DFT results

Mg₂PdH₄ (I4/mmm); HSE; calculated band gap: 0.00 eV
ordered Ga₀.₂₅In₀.₇₅N (R3̄m); HSE; calculated band gap: 1.31 eV